Computed values

Compound; Symmetry; Case; Functional; Result
graphite (carbon); No. 194; sheet, 1 layer thick; rev-vdW-DF2; cleavage energy Ecl 0.36 J m-2
K2NaNb3O9; P3m1; -; DFT (PBE); average volume per atom 13.2 A^3/atom